First-principles data

| Compound | Space group | Case | Theory | Remark | ΔE_sub [eV] |
|---|---|---|---|---|---|
| Ca2PtGe2 | C2/m | Pb replacing Ge (Pb_Ge) (4-fold site), 1 in every 12 substituted | HSE06 | - | 0.60 |
| Fe3Co2Ni7 | Pm | Ag substituting for Ni (site 3 of 4), 1 in 14 | MS-B86bl | doubtful: it includes the strain energy of another functional's geometry | 1.42 |
| Au2Ag7Sn3 | Amm2 | Ga replacing Sn (Ga_Sn) (next to 6 Ag and 6 Sn), 1 in every 9 substituted | PBEsol | doubtful | -0.37 |
| Y2NiAl4Si2 | C2/m | Co replacing Ni (Co_Ni), 1 in every 4 substituted | MACE-MPA-0 (machine-learned potential) | - | -0.15 |
| Hf3ZrSe3Te5 | P3m1 | I replacing Te (I_Te) (site 1 of 5), 1 in every 20 substituted | HSE06+D3(BJ) | - | -0.45 |
| Mg5Pt6Al | Immm | Ni substituting for Pt (13-fold site), 1 in 12 | rMS-RPBEl | doubtful: it includes the strain energy of another functional's geometry | 1.31 |
| BaSi4O9 | P-6c2 | Cd replacing Si (Cd_Si) (6-fold site), 1 in every 8 substituted | HSE06 | - | 10.26 |
| A15 Mo3Al | - | Bi replacing Al, substitution level 1/8 | PBEsol | - | 2.64 |
| CaZn11 | I4_1/amd | Hg replacing Zn (Hg_Zn) (site 3 of 3), 1 in every 22 substituted | PBEsol | - | 0.27 |
| AlSiCN | P3m1 | vanadium replacing Si, 1 in every 18 substituted | TM | doubtful: it includes the strain energy of another functional's geometry | 2.40 |
| SrBi2O6 | P-31m | Ti substituting for Bi, 1 in 6 | HSE06 | doubtful: it includes the strain energy of another functional's geometry | -4.61 |
| Ta2V3Ni | R-3m | Nb replacing Ta (Nb_Ta), 1 in every 8 substituted | PET-OMat-S (machine-learned potential) | - | 0.17 |
| Sr2SnO4 | Cmce | Pb replacing Sr (Pb_Sr), 1 in every 8 substituted | PBEsol | - | 3.95 |
| fluorite-type HgF2 | - | In replacing Hg (In_Hg), 1 in every 16 substituted | HSE06 | doubtful: it includes the strain energy of another functional's geometry | -3.56 |
| cubic perovskite SrFeO3 | - | Zn replacing Fe (Zn_Fe), 1 in every 8 substituted | r²SCAN | doubtful | 1.54 |
| Pt2NiGa | P4/mmm | Zn replacing Pt (Zn_Pt), 1 in every 16 substituted | SG4 | - | -0.14 |
| NbRu3Al2 | P4/mmm | Ga replacing Al (Ga_Al), 1 in every 8 substituted | PET-OMAD-S (machine-learned potential) | - | 0.60 |
| BaCaMg | C2/m | Na replacing Ca (Na_Ca), 1 in every 12 substituted | r²SCAN+D3(BJ)+SOC | doubtful: it includes the strain energy of another functional's geometry | 0.11 |
| β-HgS | F-43m | Mn replacing Hg (Mn_Hg), 1 in every 16 substituted | PBEsol | - | -0.52 |
| MgZn3Sn2O8 | C2/m | S replacing O (S_O) (next to 1 Mg, 2 Sn and 1 Zn), 1 in every 16 substituted | PBEsol | - | 3.07 |
| Ag2Al2S3Te | C2 | Cl replacing S (Cl_S) (site 1 of 2), 1 in every 12 substituted | PBEsol | - | 1.34 |
| ZrVRh6 | P4/mmm | W replacing vanadium (W_V), 1 in every 4 substituted | r²SCAN | - | 0.34 |
| IrSn2 | Fm-3m | Ti replacing Sn (Ti_Sn), 1 in every 16 substituted | PET-OMat-S (machine-learned potential) | - | -0.76 |
| InGa2B2As5 | R3m | Si replacing B (Si_B) (site 2 of 2), 1 in every 8 substituted | PBEsol | doubtful | -0.62 |